LDA gives CoCrTa2 (space group Fm-3m) an energy of formation of -0.10 eV per atom.

HSE06 gives Ti2Ge (space group I4/mcm) an energy of formation of -0.63 eV per atom.

r2SCAN predicts that Pb6ZnS2Se5 (space group R3m) has an energy of formation of -0.52 eV per atom.

SCAN+rVV10 predicts that MgLiAgO2 (space group C2/m) (remark: doubtful: it includes the strain energy of another functional's geometry) has an energy of formation of -1.70 eV per atom.

SG4 gives Al2ZnHf (space group P4/mmm) an energy of formation of -0.40 eV per atom.

r2SCAN predicts that AlZn2AgSO3 (space group Cm) has an energy of formation of -1.57 eV per atom.

PBEsol predicts that B2 RuV (space group Pm-3m) has an energy of formation of -0.22 eV per atom.

rev-vdW-DF2 gives ZnRhMg (space group Amm2) (remark: doubtful: it includes the strain energy of another functional's geometry) an energy of formation of -0.42 eV per atom.